Simulation summary

1. CdZnIn₄O₈ (F4̄3m, cubic), neutral O monovacancy (next to 3 In and 1 Zn), 28-atom cell: GGA-PBE average outward displacement of the defect's nearest neighbors 0.094 Å, maximum host-atom displacement 0.502 Å
2. Sn2Si3 (Cm), neutral Sn-on-Si antisite (site 6 of 6), 30-atom cell, Si-rich: MACE-MPA-0 (machine-learned potential) ΔEf -0.61 eV
3. GaBAl2As2Sb2 (Cm), (010) surface, 10.0 Å film: GGA-PBEsol ionization potential (IP) 5.07 eV
4. TaMo₂S₅Se (Cm, monoclinic): optB88-vdW density of states N(E) averaged over approximately EF ± 0.2 eV 0.316 states/eV per atom
5. Na₂HgO₂, (110)-cut slab, about 7 Å thick: GGA-PBE a 4.904 Å, lattice parameter b 13.51 Å, ⟨dNN⟩ 2.142 Å, separation of the outermost nuclei along the surface normal 5.090 Å
6. ordered Sn₀.₂₅Ge₀.₁₂₅Si₀.₆₂₅ (Amm2, orthorhombic), neutral Si antisite on the Ge site, 32-atom cell, from the pure elements: LDA (remark: doubtful: it includes the strain energy of another functional's geometry) ΔEf 0.07 eV
7. Bi₂InSbTe₆ (Pm, monoclinic): r2SCAN+D3(BJ) formation enthalpy -0.26 eV/atom
8. yttrium cobaltite (R3̄c, rhombohedral), (112̄0) facet, 5.3 Å film: LDA surface energy γ 1.51 J/m2
9. 4H-CdI2 (P63mc), sheet, 1 layer: SevenNet-0+D3(BJ) (machine-learned potential) cleaving energy 0.21 J/m2
10. Ti₂Cr₆CN₃ (C2, monoclinic): GGA-PBE formation enthalpy -0.55 eV/atom
11. ordered In₀.₂Ga₀.₈As (R3m, rhombohedral): PET-OMat-S (machine-learned potential) (remark: without LO-TO splitting) highest Γ-point phonon frequency 255 cm⁻¹
12. Sr2TiSnO6 (P4/mmm): r²SCAN theoretical bandgap energy 3.30 eV
13. Sr₂HfTiO₆ (I4/m, tetragonal), (100) facet, 5.7 Å film: GGA-PBE electron affinity (EA) 1.82 eV
14. RuPdGe₂ (Pmn2₁, orthorhombic), (010) facet, 17.4 Å film: HSE03 vacuum work function 4.82 eV
15. ThRu₂Ge₂ (I4/mmm, tetragonal): GGA-PBEsol density of states N(E) averaged over approximately EF ± 0.2 eV 0.494 states/eV per atom, shear modulus (VRH average) 75.27 GPa, Hill-averaged Young's modulus 196.6 GPa, elastic stiffness constant C11 250.8 GPa, elastic stiffness constant C12 150.7 GPa, elastic stiffness constant C13 114.0 GPa
16. AlInGaAs3 (Cc): HSE06 theoretical bandgap energy 1.46 eV
17. Co₃Ni₂Si₁₀ (P1̄, triclinic), Cu dopant on a Ni site, 1 in 4: PET-OMat-S (machine-learned potential) substitution energy E_sub 1.43 eV
18. W₃GeSi₅ (Fmm2, orthorhombic): LDA (remark: doubtful: it includes the strain energy of another functional's geometry) formation enthalpy -0.35 eV/atom
19. ordered GaTe₀.₅Se₀.₅ (P3̄m1, trigonal), 2D slab, 2 layers: LDA (remark: doubtful) electron affinity (EA) 4.75 eV
20. diamond (carbon), (111) facet, 22.6 Å film, hydrogen-capped: r²SCAN film thickness t between the outermost non-hydrogen atom centers 21.05 Å, minimum interatomic distance excluding H atoms 1.534 Å
21. Sc2GeSb2Se7 (P-3m1): rev-vdW-DF2 a 3.955 Å, cell length c 22.42 Å
22. ordered Cd₀.₇₅Hg₀.₂₅Se (Pc, monoclinic): PET-OMat-S (machine-learned potential) volume per atom 30.1 Å³/atom
23. LiPd2Sb (Fm-3m), (110) surface, 11.3 Å film: GGA-PBE surface energy γ 0.70 J/m2
24. In₂GaAs₂Sb (Imm2, orthorhombic), (010) facet, 13.1 Å film: HSE03 ionization potential (IP) 4.83 eV
25. LiSbSeS (Cc, monoclinic): GGA-PBEsol (remark: doubtful: the cell and its end members may not have kept one structure) ΔE_mix vs. C2/c LiSbS₂ and C2/c LiSbSe₂ 6.263 meV/atom
26. WMo₆ (C2/m, monoclinic), (110) facet, 8.7 Å film: GGA-PBE surface energy γ 3.02 J/m2
27. Cd₂ZnSTe₂ (P3m1, trigonal): HSE06@PBE theoretical bandgap energy 1.02 eV
28. Ta₃MoS₆ (R3, rhombohedral): GGA-PBE density of states N(E) averaged over approximately EF ± 0.4 eV 0.523 states/eV per atom
29. BPC2, (110) film, about 11 Å thick ({112} on the underlying tetragonal axes), with Al for the outermost B: LDA vacuum work function 4.65 eV
30. In3GaSb4 (P3m1), Te substituting for Sb (site 3 of 4), 6.25% Te: PBE+D3 density of states N(E) averaged over approximately EF ± 0.4 eV 0.106 states/eV per atom
31. HfNb₃Al₂C₂ (P3m1, trigonal): r²SCAN density of states N(E) averaged over approximately EF ± 0.4 eV 0.329 states/eV per atom
32. tetragonal silicon disulfide, (110) facet, 9.7 Å film: LDA electron affinity (EA) 4.51 eV